Calculated properties

Formula & Symmetry & System & Method & Remark & Result \\
\hline
Th2N2Se & P-3m1, no. 164 & - & r2SCAN meta-GGA & - & static dielectric constant 22 \\
Sr2PbZrO6 & P21/c & at 300 K & r2SCAN meta-GGA & - & median free path (heat carriers) 43 nm; median speed (heat carriers) 2.9 km/s; median lifetime (heat carriers) 11 ps \\
Sr7H12Br2 & P-6, no. 174 & - & r2SCAN meta-GGA & - & mean phonon frequency (Sr) 118 cm-1; mean phonon frequency (H) 806 cm-1; mean phonon frequency (Br) 103 cm-1 \\
Bi4Te5S & Cm, no. 8 & - & HSE06 with spin–orbit coupling & - & undoped Seebeck coefficient (third, 300 K) 92 μV/K; undoped Seebeck coefficient (third, 600 K) 207 μV/K; undoped Seebeck coefficient (third, 900 K) 201 μV/K \\
cotunnite-type CaH2 & Pnma & electrons & r2SCAN with spin–orbit coupling & - & highest power factor over relaxation time (300 K) 15 ×10¹⁰ W/(m K² s); highest power factor over relaxation time (600 K) 40 ×10¹⁰ W/(m K² s); highest power factor over relaxation time (900 K) 68 ×10¹⁰ W/(m K² s) \\
Ho4Rh7Ge6 & Im-3m, no. 229 & - & r2SCAN meta-GGA & - & phonon energy below which half of the resistivity at 77 K lies 13 meV \\
zinc blende InAs & F-43m, no. 216 & - & r2SCAN+rVV10 and r2SCAN & - & strongest Raman line 214 cm-1 \\
Zn2SiO5 & Imm2, no. 44 & calculated at 600 K & r2SCAN meta-GGA & - & frequency below which heat is carried in 100 nm grains (50%) 52 cm-1; frequency below which heat is carried in 100 nm grains (90%) 150 cm-1 \\
SrAgPdF6 & P-31c & - & r2SCAN meta-GGA & has imaginary modes & most imaginary phonon frequency -268 cm-1 \\
CoBr2 & P-3m1, no. 164 & - & r2SCAN+U+rVV10 & - & mean phonon frequency (Co) 150 cm-1; mean phonon frequency (Br) 121 cm-1 \\
SrZnOS & P6_3mc, no. 186 & - & r2SCAN meta-GGA & - & largest longitudinal e 0.44 C/m²; largest longitudinal d 8.2 pC/N; largest shear d 12.7 pC/N; size of hydrostatic d 1.1 pC/N; largest longitudinal g 94.4 mV m/N; largest thickness coupling k2 1.8 % \\
ZrP2S7 & Fddd, no. 70 & calculated at 600 K & r2SCAN+rVV10 & - & frequency below which heat is carried (50%) 34 cm-1; frequency below which heat is carried (90%) 100 cm-1 \\
AgIr(SO4)2 & C2/m, no. 12 & - & r2SCAN meta-GGA & - & energy above hull 0.0 meV/atom; cohesive energy 4.30 eV/atom; density 5.42 g/cm³; formation energy with spin-orbit coupling -1.084 eV/atom \\
WMoSe4 & P-6m2, no. 187 & Mo 3d5/2 XPS peak & HSE06 hybrid DFT & - & binding energy from the valence band top 227.20 eV \\
C2H9Ag2N2S3Sb & Pc, no. 7 & - & r2SCAN and r2SCAN+rVV10 & signs depend on the cell's orientation & Pockels coefficient (r11) 3.16 pm/V; Pockels coefficient (r31) 2.54 pm/V; Pockels coefficient (r53) 1.67 pm/V; Pockels coefficient (r62) -0.48 pm/V; Pockels coefficient (r13) 0.39 pm/V; Pockels coefficient (r51) -0.37 pm/V \\
Chevrel phase CaMo6S8 & - & - & r2SCAN meta-GGA & - & mean on site force constant (Ca) 43 N/m; mean on site force constant (Mo) 292 N/m; mean on site force constant (S) 149 N/m \\